According to PBEsol+D3(BJ), LiClF [I4/mmm] has a V/N of 14.0 Å^3/atom.
According to PET-OMat-S (machine-learned potential), Cu2S3Si [No. 36] has a V/N of 17.8 Å^3/atom.
According to r2SCAN meta-GGA, barium lead lutetium oxide (BaPbLu4O8) [No. 38] has a V/N of 14.7 Å^3/atom.
According to r²SCAN+D3(BJ)-ATM, AsBi3F4O4 [No. 1] has a V/N of 17.0 Å^3/atom.
At the HISS level, AlGa2PSb2 [No. 156] (-1% (10-10) biaxial strain) shows a V/N of 25.3 Å^3/atom.
At the r2SCAN meta-GGA level, CaZn3Se4 [R3m] shows a V/N of 25.4 Å^3/atom.
At the DFT-LDA level, intermetallic Pt3Pd [No. 65] shows a V/N of 14.5 Å^3/atom.
At the HSE06 hybrid DFT level, intermetallic TaRh [No. 11] shows a V/N of 15.7 Å^3/atom.